We ran r2SCAN+U shifted to the HSE06 gap on monoclinic NiP₄O₁₂ [C2/c] and found that its calculated E_onset − Eg is 0.08 eV, its direct absorption onset at α = 10 μm⁻¹ is 2.46 eV, its α_direct at λ = 589 nm is 0.00 per μm and its theoretical maximum power conversion efficiency of a 0.5 μm thick solar cell from direct absorption is 13.3 %.
We ran r2SCAN shifted to the HSE06 gap on monoclinic Rb₃CaP₂O₈ [C2/m] and found that its calculated E_onset − Eg is 0.00 eV, its direct absorption onset at α = 10 μm⁻¹ is 0.76 eV, its α_direct at λ = 589 nm is 0.00 per μm and its theoretical maximum power conversion efficiency of a 0.5 μm thick solar cell from direct absorption is 15.8 %.
We ran r2SCAN+rVV10 shifted to the HSE06 gap on monoclinic ErTbK₂Se₄ [P2/m] (remark: 4f levels left out) and found that its calculated E_onset − Eg is 0.80 eV, its direct absorption onset at α = 10 μm⁻¹ is 3.60 eV, its α_direct at λ = 589 nm is 0.00 per μm and its theoretical maximum power conversion efficiency of a 0.5 μm thick solar cell from direct absorption is 1.2 %.
We ran r2SCAN shifted to the HSE06 gap + SOC on Na4BaBi2 [R-3m] and found that its calculated E_onset − Eg is 0.23 eV, its direct absorption onset at α = 10 μm⁻¹ is 1.51 eV, its α_direct at λ = 589 nm is 38 per μm and its theoretical maximum power conversion efficiency of a 0.5 μm thick solar cell from direct absorption is 0.6 %.
When rhombohedral InAgS₂ [R3m] is calculated with r2SCAN shifted to the HSE06 gap, the calculated E_onset − Eg is 0.32 eV, the direct absorption onset at α = 10 μm⁻¹ is 3.04 eV, the α_direct at λ = 589 nm is 3.1 per μm and the theoretical maximum power conversion efficiency of a 0.5 μm thick solar cell from direct absorption is 20.4 %.
We ran r2SCAN shifted to the HSE06 gap on trigonal BeNa₂GeAs₂ [P3m1] and found that its calculated E_onset − Eg is 0.26 eV, its direct absorption onset at α = 10 μm⁻¹ is 2.21 eV, its α_direct at λ = 589 nm is 6.8 per μm and its theoretical maximum power conversion efficiency of a 0.5 μm thick solar cell from direct absorption is 21.7 %.
We ran r2SCAN shifted to the HSE06 gap on monoclinic TaLaN₃ [C2/m] and found that its calculated E_onset − Eg is 0.22 eV, its direct absorption onset at α = 10 μm⁻¹ is 3.01 eV, its α_direct at λ = 589 nm is 3.1 per μm and its theoretical maximum power conversion efficiency of a 0.5 μm thick solar cell from direct absorption is 18.7 %.
We ran r2SCAN+U+rVV10 shifted to the HSE06 gap on RbLiCo2Br8 [P-1] and found that its calculated E_onset − Eg is 0.02 eV, its direct absorption onset at α = 10 μm⁻¹ is 2.03 eV, its α_direct at λ = 589 nm is 14 per μm and its theoretical maximum power conversion efficiency of a 0.5 μm thick solar cell from direct absorption is 22.8 %.
We ran r2SCAN+rVV10 shifted to the HSE06 gap on orthorhombic Bi₂MgCaSr [Cmc2₁] and found that its calculated E_onset − Eg is 0.48 eV, its direct absorption onset at α = 10 μm⁻¹ is 2.03 eV, its α_direct at λ = 589 nm is 13 per μm and its theoretical maximum power conversion efficiency of a 0.5 μm thick solar cell from direct absorption is 14.9 %.
When monoclinic La₃PO₃ [C2/m] is calculated with r2SCAN shifted to the HSE06 gap, the calculated E_onset − Eg is 0.11 eV, the direct absorption onset at α = 10 μm⁻¹ is 2.37 eV and the theoretical maximum power conversion efficiency of a 0.5 μm thick solar cell from direct absorption is 21.4 %.
When triclinic AgCd₂P₂O₈ [P1̄] is calculated with r2SCAN shifted to the HSE06 gap, the calculated E_onset − Eg is 0.07 eV, the direct absorption onset at α = 10 μm⁻¹ is 2.98 eV, the α_direct at λ = 589 nm is 0.00 per μm and the theoretical maximum power conversion efficiency of a 0.5 μm thick solar cell from direct absorption is 7.7 %.
When orthorhombic SnMn₂O₄ [Imma] is calculated with r2SCAN+U shifted to the HSE06 gap, the calculated E_onset − Eg is 1.33 eV, the direct absorption onset at α = 10 μm⁻¹ is 5.01 eV, the α_direct at λ = 589 nm is 0.14 per μm and the theoretical maximum power conversion efficiency of a 0.5 μm thick solar cell from direct absorption is 6.2 %.
When Tm2GeI2 [R-3m] is calculated with r2SCAN+rVV10 shifted to the HSE06 gap (remark: 4f levels left out), the calculated E_onset − Eg is 0.51 eV, the direct absorption onset at α = 10 μm⁻¹ is 1.07 eV, the α_direct at λ = 589 nm is 24 per μm and the theoretical maximum power conversion efficiency of a 0.5 μm thick solar cell from direct absorption is 11.1 %.
We ran r2SCAN shifted to the HSE06 gap on orthorhombic CuSr₂O₃ [Immm] and found that its calculated E_onset − Eg is 0.33 eV, its direct absorption onset at α = 10 μm⁻¹ is 3.45 eV, its α_direct at λ = 589 nm is 0.00 per μm and its theoretical maximum power conversion efficiency of a 0.5 μm thick solar cell from direct absorption is 1.3 %.
When rhombohedral IrPaLi₂O₆ [R3̄] is calculated with r2SCAN shifted to the HSE06 gap, the calculated E_onset − Eg is 0.06 eV, the direct absorption onset at α = 10 μm⁻¹ is 1.47 eV and the theoretical maximum power conversion efficiency of a 0.5 μm thick solar cell from direct absorption is 29.4 %.
We ran r2SCAN+rVV10 shifted to the HSE06 gap on orthorhombic BeMgK₂P₂ [Ibam] and found that its calculated E_onset − Eg is 0.40 eV, its direct absorption onset at α = 10 μm⁻¹ is 3.36 eV, its α_direct at λ = 589 nm is 0.00 per μm and its theoretical maximum power conversion efficiency of a 0.5 μm thick solar cell from direct absorption is 7.0 %.
We ran r2SCAN+rVV10 shifted to the HSE06 gap on Ag2NpI8 [C2/m] and found that its calculated E_onset − Eg is 0.08 eV, its direct absorption onset at α = 10 μm⁻¹ is 2.54 eV, its α_direct at λ = 589 nm is 5.2 per μm and its theoretical maximum power conversion efficiency of a 0.5 μm thick solar cell from direct absorption is 24.6 %.
When rhombohedral AsI₃ [R3̄] is calculated with r2SCAN shifted to the HSE06 gap + SOC, the calculated E_onset − Eg is 0.16 eV, the direct absorption onset at α = 10 μm⁻¹ is 2.70 eV, the α_direct at λ = 589 nm is 0.00 per μm and the theoretical maximum power conversion efficiency of a 0.5 μm thick solar cell from direct absorption is 9.1 %.
When rhombohedral Nb₆SrK₂F₁₈ [R3̄] is calculated with r2SCAN shifted to the HSE06 gap, the calculated E_onset − Eg is 0.00 eV, the direct absorption onset at α = 10 μm⁻¹ is 2.23 eV, the α_direct at λ = 589 nm is 0.00 per μm and the theoretical maximum power conversion efficiency of a 0.5 μm thick solar cell from direct absorption is 8.0 %.
We ran r2SCAN+rVV10 shifted to the HSE06 gap on triclinic C₂₁H₁₅NO₃ [P1̄] and found that its calculated E_onset − Eg is 0.00 eV, its direct absorption onset at α = 10 μm⁻¹ is 2.81 eV, its α_direct at λ = 589 nm is 0.00 per μm and its theoretical maximum power conversion efficiency of a 0.5 μm thick solar cell from direct absorption is 6.5 %.
When monoclinic Sr₃BaN₂H₂ [Cm] is calculated with r2SCAN shifted to the HSE06 gap, the calculated E_onset − Eg is 0.11 eV, the direct absorption onset at α = 10 μm⁻¹ is 3.05 eV, the α_direct at λ = 589 nm is 0.00 per μm and the theoretical maximum power conversion efficiency of a 0.5 μm thick solar cell from direct absorption is 10.2 %.
When monoclinic Rh₂MnNa₂Se₆ [C2/m] is calculated with r2SCAN shifted to the HSE06 gap, the calculated E_onset − Eg is 0.09 eV, the direct absorption onset at α = 10 μm⁻¹ is 1.06 eV, the α_direct at λ = 589 nm is 33 per μm and the theoretical maximum power conversion efficiency of a 0.5 μm thick solar cell from direct absorption is 23.2 %.
When monoclinic AgSeO₃ [C2/m] is calculated with r2SCAN+rVV10 shifted to the HSE06 gap, the calculated E_onset − Eg is 0.00 eV, the direct absorption onset at α = 10 μm⁻¹ is 1.66 eV, the α_direct at λ = 589 nm is 30 per μm and the theoretical maximum power conversion efficiency of a 0.5 μm thick solar cell from direct absorption is 27.0 %.
We ran r2SCAN+rVV10 shifted to the HSE06 gap on rhombohedral BTe [R3̄m] and found that its calculated E_onset − Eg is 1.34 eV, its direct absorption onset at α = 10 μm⁻¹ is 3.54 eV, its α_direct at λ = 589 nm is 0.00 per μm and its theoretical maximum power conversion efficiency of a 0.5 μm thick solar cell from direct absorption is 0.9 %.